Calculated properties

At the r2SCAN meta-GGA level, RbLi2BiCl6 in No. 148 (remark: without LO-TO splitting) shows a highest phonon wavenumber at q = 0 (without LO–TO splitting) of 292 cm-1. According to GGA-PBEsol, the (110) surface of TaMo in P4mm (6.8 Å film) has a N(E) within ~0.2 eV of EF of 1.113 states/eV per atom. At the GGA-PBEsol level, TiRhGe in P63/mmc shows a N(E) within ~0.2 eV of EF of 0.628 states/eV per atom. At the vdW-DF-cx level, Ti2MoCr3 in No. 123 shows a N(E) within ~0.4 eV of EF of 1.322 states/eV per atom. According to r2SCAN+SOC, a neutral vanadium-site vacancy (site 4 of 5) in V12Pt3As in No. 47 (supercell size: 32 atoms, reference: pure elements) has an E_f of 2.46 eV. At the HSE06 hybrid DFT level, a neutral Sc antisite on the Ir site in Sc3Ir2NiSn3 in No. 157 (27-atom supercell) shows a N(E) within ~0.4 eV of EF of 0.260 states/eV per atom. According to GGA-PBEsol, the (110) face of CuInSn in No. 216 (d_slab = 13.4 Å) has a N(E) within ~0.2 eV of EF of 0.335 states/eV per atom. At the r2SCAN meta-GGA level, the (100) face of Hf4Ru3Ir in No. 139 (d_slab = 4.6 Å) shows a N(E) within ~0.2 eV of EF of 0.574 states/eV per atom. At the GGA-PBEsol level, a neutral Ca antisite on the Mg site (12-fold site) in CaMg6Cu6 in No. 191 (39-atom supercell) shows a N(E) within ~0.4 eV of EF of 0.439 states/eV per atom. According to r2SCAN meta-GGA, a thin film exposing the (111) face of Mg3Ga (around 12 angstroms thick, outermost gallium swapped out for tin) has a vacuum work function of 3.72 eV. At the r2SCAN meta-GGA level, the (11-20) surface of NaPdO6I in P312 (7.7 Å film) shows a ⟨dNN⟩ of 1.914 Å, a slab thickness between the outermost nuclei of 7.357 Å and a separation of the closest pair of atoms of 1.780 Å. According to r2SCAN meta-GGA, a Mg dopant on an Ag site (site 1 of 2) in Pt3Ag4 in No. 146 (substituted fraction x = 1/16) has a N(E) within ~0.4 eV of EF of 0.538 states/eV per atom.